Simulation summary

## amorphous InGaZnO$_{4}$, In atom (bonded to 6 O; 3.57 Å from the defect) at an O vacancy holding one H (charge -1; as H on metal; the missing O was bonded to 1 In and 3 Ga; nearest metals Ga at 2.0 Å, Ga at 2.2 Å, Ga at 2.5 Å, In at 2.5 Å and In at 2.9 Å)
r2SCAN results
remark: not checked against measurements; a learned potential made the glass; metals trap two of the electrons, and in HSE06 such forms are almost never as stable as charge +1; without the cell's charged background, about 0.2 eV higher per unit of positive charge; with the core hole its sign may differ
initial-state In 1s binding-energy shift (relative to its element's mean in the defect-free film): 0.18 eV
initial-state In 1s binding-energy shift (relative to the same atom without the defect): -0.21 eV